Crystal, Symmetry, Theory, Remark, ΔH_mix relative to VIr3 (P63/mmc) and NbIr3 (P63/mmc) [meV atom⁻¹]
Ir6VNb, P-6m2, DFT-LDA, doubtful: it includes the strain energy of another functional's geometry, 21.08